Benchmark for K2CoF4 (I4/mmm)

Density
- experiment: 3.22 g/cm³
- calculated, r²SCAN+U: 2.8 g/cm³